Calculated properties

r2SCAN+rVV10 run on Ba2InSbP [P21/m] (remark: has imaginary modes) finished: min. phonon freq. (imag. as negative) = -59 cm^-1, max. phonon frequency = 328 cm^-1